DFT results

Fe5Si (P4/mmm) was studied in DFT (LDA), where its electronic DOS in a window of about ±0.2 eV centered on the Fermi energy equals 0.770 states/eV per atom, its spin polarization P close to the Fermi level equals -51.93 % and its largest single-site spin moment (m_max) equals 2.601 Bohr magnetons.
Within DFT-PBEsol, Bi at the Pb position (next to 1 Se and 5 Te) in Pb4SeTe3 (P-1) (1 in 16) is found to have a substitution energy of 0.84 eV.
F at the S position (next to 6 Hf) in HfZrCS (P-6m2) (1 in 8) was studied in MS0 (remark: doubtful: it includes the strain energy of another functional's geometry), where its substitution energy equals 0.14 eV.
Cr2Fe5 (I4/mmm) was studied in MEAM (force field), where its VRH shear modulus G equals 86.39 GPa, its VRH-averaged elastic modulus E equals 222.8 GPa, its elastic tensor component C11 equals 272.0 GPa, its elastic tensor component C12 equals 122.0 GPa, its elastic tensor component C13 equals 140.8 GPa and its elastic tensor component C33 equals 239.3 GPa.
A neutral H interstitial defect in TlGeSbBr6 (P312) (27-atom cell) was studied in r2SCANh, where its computed largest energy gap near the Fermi level equals 2.708 eV, its computed HOMO-LUMO gap equals 2.708 eV, its total spin moment ms of the cell equals 1 Bohr magnetons and its largest single-site spin moment (m_max) equals 0.372 Bohr magnetons.
Neutral Al on the Ca site (13-fold site) in Ca3Ga4Al2 (C2/m) (27-atom cell) was studied in TM, where its electronic DOS in a window of about ±0.4 eV centered on the Fermi energy equals 0.402 states/eV per atom.
A 2D slab of SbSeCl (P3m1) (2 layers) was studied in DFT (LDA), where its computed direct band gap equals 0.865 eV.
Within DFT-HSE06, Ta2V2C3(001) (C2/m) (14.9 Å film) is found to have an electronic DOS in a window of about ±0.2 eV centered on the Fermi energy of 0.332 states/eV per atom.
A neutral Se vacancy in Sc4Sb3Se (Pmm2) (32-atom cell) was studied in DFT-r2SCAN, where its mean radial shift ⟨Δr⟩ of the defect's first neighbours (negative if inward) equals 0.101 Å and its largest host-atom relaxation distance equals 0.131 Å.
Within DFT (LDA), MgHg2Se3(100) (Imm2) (10.8 Å film) is found to have an IP of 5.64 eV.
Within PBEsol+DMFT, FeCoNi3(100) (I4mm) (3.7 Å film) is found to have a computed bandgap energy of 0.00 eV.
A neutral Sr-on-Na antisite (site 1 of 2) in Na2SrSnCl6 (R3) (30-atom cell) was studied in r2SCAN+rVV10, where its total spin moment ms of the cell equals 1 Bohr magnetons and its largest single-site spin moment (m_max) equals 0.388 Bohr magnetons.
Within DFT (LDA), FeCo7(11-20) (P-6m2) (3.7 Å film) (remark: doubtful: the cells may differ in a second way, such as a distortion that only some of them made, so their differences needn't come from the stated change) is found to have an electronic DOS in a window of about ±0.2 eV centered on the Fermi energy of 1.540 states/eV per atom.
Within rSCAN, a neutral Sn interstitial in Sn2Se3 (tin sesquiselenide) (R-3m) (35-atom cell, Sn-rich) (remark: doubtful: it includes the strain energy of another functional's geometry) is found to have an E_form of 1.29 eV.
Within DFT-PBEsol, MgLaZn (P-62m) is found to have a bulk elastic modulus of 48 GPa.
Within DFT-HSE06, a neutral H interstitial defect in Sc6MnAs2 (P-62m) (27-atom cell, from the pure elements) (remark: doubtful: it includes the strain energy of another functional's geometry) is found to have an E_form of -0.64 eV.
Within DFT-r2SCAN, a neutral O vacancy (3-fold site) in MgFeCo3O8 (R-3m) (26-atom cell) (remark: doubtful: the cell isn't fully relaxed) is found to have an electronic DOS in a window of about ±0.4 eV centered on the Fermi energy of 0.392 states/eV per atom, a spin polarization P close to the Fermi level of -29.83 %, a total spin moment ms of the cell of 17.27 Bohr magnetons and a largest single-site spin moment (m_max) of 4.064 Bohr magnetons.
Within DFT-PBEsol, La2Pd2PAsO2 (P4mm) is found to have an electronic DOS in a window of about ±0.4 eV centered on the Fermi energy of 0.404 states/eV per atom.
Within DFT-r2SCAN, Ti6PtGe2(10-10) (P-62m) (12.4 Å film) is found to have a surface energy σ of 2.22 J/m2.
HfRu2Si2 (I4/mmm) was studied in WC (remark: doubtful: it includes the strain energy of another functional's geometry), where its formation energy per atom equals -0.72 eV atom⁻¹.
Within DFT-HSE06, Pb at the Li position in MgLi3 (Pm-3m) (1 in 24) (remark: doubtful) is found to have a substitution energy of -1.27 eV.
Sc2Au6In (C2/m) was studied in DFT-r2SCAN, where its electronic DOS in a window of about ±0.2 eV centered on the Fermi energy equals 0.363 states/eV per atom.
Within DFT-HSE06, Ag8Al3Ga3 (Pm) is found to have a formation energy per atom of -0.02 eV atom⁻¹.
Within DFT-PBEsol, Au at the Zn position (12-fold site) in Zr3Zn3N (Fd-3m) (1 in 12) is found to have a substitution energy of -0.51 eV.
A neutral Na vacancy in post-perovskite NaZnF3 (Cmcm) (30-atom cell) was studied in AM05+U (remark: doubtful), where its total spin moment ms of the cell equals 0.981 Bohr magnetons.
Within EV93, Al4PAsSb2 (P3m1) (remark: doubtful) is found to have an average ε∞ of 9.472 and a zero-frequency electronic refractive index (directional average) of 3.078.
Within SCAN, a neutral Sn vacancy in MgIn2SnO6 (R3) (40-atom cell) is found to have a total spin moment ms of the cell of 4 Bohr magnetons and a largest single-site spin moment (m_max) of 0.623 Bohr magnetons.
Au3VSe4 (P-43m) was studied in AM05+U, where its atomic volume equals 26.8 A^3/atom.
The (110) surface plane of LiI (lithium iodide) (Fm-3m) (8.4 Å film) was studied in PET-MAD-S 1.6 (machine-learned potential), where its surface energy σ equals 0.20 J/m2.
Al2WO6(11-20) (P-31m) (7.2 Å film) was studied in DFT-r2SCAN (remark: doubtful: the cell's symmetry or starting geometry may have kept it from a lower structure), where its EA equals 5.13 eV.
A 2D slab of HfZrPtSe6 (Cm) (2 layers) was studied in r2SCAN+rVV10, where its avg. NN distance rNN equals 2.577 Å, its thickness between the outermost atoms equals 9.454 Å and its average interlayer spacing equals 6.205 Å.
Within DFT (LDA), Zn at the Co position (site 3 of 4) in Rh3Co7 (P-6m2) (14.3% Zn) is found to have an electronic DOS in a window of about ±0.4 eV centered on the Fermi energy of 1.242 states/eV per atom, a spin polarization P close to the Fermi level of -9.35 %, a total spin moment ms of the cell of 10.25 Bohr magnetons and a largest single-site spin moment (m_max) of 1.592 Bohr magnetons.